Formula	Symmetry	System	Theory	Remark	Result
Nb3WMo2Co7	R3m	vanadium replacing Mo (8-fold site), 1 out of 8	MACE-MPA-0 (machine-learned potential)	-	substitution energy -0.08 eV
(11-20)-oriented CaPdCuZn surface	R3m	4.3 Å slab	DFT-PBEsol	-	surface energy 1.12 J/m²
ReIr4	I4/m	-	DFT-PBEsol	-	bulk modulus 389 GPa
Mg6CrNiO8	P4/mmm	neutral O vacancy (next to 4 Mg and 2 Ni), 32 atoms per supercell	DFT-r2SCAN	-	density of states within about 0.4 eV of the Fermi level 0.080 states/eV per atom; spin polarisation near the Fermi level 12.69 %; net spin moment of the cell 10.05 μB; largest spin moment on one atom 3.046 μB
IrNiSe4	C2/m	2D sheet, 2 monolayers	r2SCAN-L	-	density of states within about 0.2 eV of the Fermi level 0.599 states/eV per atom
InGa3N3As	Cm	P replacing N (next to 3 Ga and 1 In), 1 out of 12	DFT-HSE06	doubtful: it includes the strain energy of another functional's geometry	substitution energy -0.43 eV
beta-Y2Si2O7	C2/m	Cr replacing Si, Cr doping level: 10%	DFT-HSE06	-	computed widest gap near the Fermi level 4.149 eV; computed gap between filled and empty levels 4.149 eV; net spin moment of the cell 2 μB; largest spin moment on one atom 1.617 μB
CaNi2Ga	P63/mmc	(10-10) surface, 10.6 Å film	vdW-DF-cx	-	computed band gap 0.00 eV
Ba5TaN4F2	Cm	S replacing N (4-fold site), 1 out of 12	DFT-HSE06	doubtful: the cell isn't fully relaxed	substitution energy -0.72 eV
(11-20)-oriented YZrB4 surface	P6/mmm	4.8 Å slab	DFT-r2SCAN	-	surface energy 2.78 J/m²
In4Ga2Te3Se3	Cm	2D sheet, number of layers: 1	HISS	-	computed band gap 2.15 eV
Hf6CuTe2	P-62m	-	DFT-r2SCAN	-	lattice constant a 7.546 Å; lattice constant c 3.767 Å; density 12.42 g/cm³; mean distance to the nearest neighbour 2.801 Å; shortest distance between two atoms 2.606 Å
Sb3SeS2	P1	-	DFT (LDA)	doubtful: it includes the strain energy of another functional's geometry	energy of mixing from SbSe and SbS in the Imm2 structure 8.091 meV/atom
(110)-oriented MnAl surface	Pm-3m	18.5 Å slab	r2SCAN+rVV10	-	surface energy 1.69 J/m²
Y5Co2Pt	Fmmm	-	DFT-HSE06	-	density of states within about 0.4 eV of the Fermi level 0.656 states/eV per atom
InGa2AlAs4	I-42m	Sb replacing As, 1 out of 16	DFT-r2SCAN	-	lattice constant a 5.811 Å; lattice constant c 11.60 Å; mean distance from the doped site to its 4 nearest neighbours 2.640 Å; change in volume per atom 1.539 %
CrPd3Cu3	-	film, in (0001) orientation,, ≈11-Å-thick layer with the outermost Cr substituted by Mn, indices in the ordered crystal's lattice basis	DFT-HSE06	doubtful: the cells may be in different spin or electronic states, so their differences needn't come from the stated change	magnetic moment 0.66 μB per atom
SrRu2SiP	I4mm	Mn replacing Ru, 1 out of 10	DFT-r2SCAN	-	density of states within about 0.4 eV of the Fermi level 0.414 states/eV per atom; spin polarisation near the Fermi level -10.79 %; net spin moment of the cell 2.236 μB; largest spin moment on one atom 2.593 μB
Pd4Cu5	Immm	neutral Pd vacancy, 27-atom simulation cell, Cu-rich chemical potentials	SevenNet-0 (machine-learned potential)	-	formation energy 0.94 eV
stannite-type Cu2CdGeTe4	-	Sn replacing Te, 1 out of 16	DFT-r2SCAN	-	lattice constant a 6.172 Å; lattice constant c 12.03 Å; mean distance from the doped site to its 4 nearest neighbours 2.672 Å; change in volume per atom -0.197 %
CsRb3RhO4	Cm	-	DFT-PBEsol	-	volume 21.7 Å³ per atom
CdGePAs	Cc	(010) surface, 4.1 Å film	PBEsol+D3(BJ)	doubtful: it includes the strain energy of another functional's geometry	surface energy 0.80 J/m²
(10-10)-oriented YZrP2 surface	R-3m	8.8 Å slab	rMS-RPBEl	-	computed band gap 0.00 eV
Ca2IrB	R3m	Ga replacing B, 1 out of 13	DFT-r2SCAN	doubtful	substitution energy -0.65 eV